Simulation summary

(110) TiNbSi4 surface (#22), 8.3-Å-thick slab by PET-OMAD-S (machine-learned potential) -> surface energy 2.53 J m⁻²